DFT results

According to evGW@r2SCAN, Li₉SbAs₂ in Immm has a computed band-gap energy of 1.81 eV.

At the DFT-r2SCAN level, the (110) face of Nb₂VMo in Fm3̄m (8.9 Å thick) shows a computed band-gap energy of 0.00 eV.

According to DFT-HSE06, the (010) face of orthorhombic ZnSnN₂ in Pna2₁ (10.1 Å thick) has a computed band-gap energy of 1.42 eV.

At the DFT (LDA) level, BaSrCa₂Zn₂N₄ in Amm2 shows a computed band-gap energy of 0.31 eV.